ordered Cd₀.₈Mg₀.₂S (R3m, No. 160)
functional: PET-OMat-S (machine-learned potential)
lowest zone-centre optic mode frequency (negative when imaginary): 30.50 cm⁻¹
mean phonon thermal conductivity κ_ph at a temperature of 300 K: 9.496 W/m·K
lattice thermal conductivity perpendicular to the c axis at 300 K: 10.48 W/m·K
c-axis component of the lattice thermal conductivity tensor at 300 K: 7.532 W/m·K
orientation-averaged phonon thermal conductivity at 300 K for isotopically pure material: 9.823 W/m·K

Mg₂NbO₃ (C2/m, No. 12)
functional: vdW-DF-cx+U
density of electronic states g(E) within roughly 0.4 eV on either side of the Fermi level: 0.151 states/eV per atom

ZrRuTe (F-43m), +2.4% uniaxial strain along [111], other dimensions held
functional: GGA-PBEsol
lowest zone-centre optic mode frequency (negative when imaginary): 172.8 cm⁻¹

InPO₄ (indium orthophosphate) (I4₁/amd, No. 141)
functional: N12
enthalpy of formation: -2.03 eV atom⁻¹